DFT results

Crystal, Space group, Case, Theory, Work function φ [eV]
cubic CuInSn(110) slab, "F-43m, No. 216", d_slab = 17.8 Å, GAM, 4.1